Calculated properties

Formula & Functional & Interface energy [J/m2] \\
\hline
HfPt$_3$ in contact with BeTe(001) & DFT-r2SCAN & 1.27 \\
TiSi$_2$ in contact with AlGaAs$_2$(110) & DFT-r2SCAN & 1.20 \\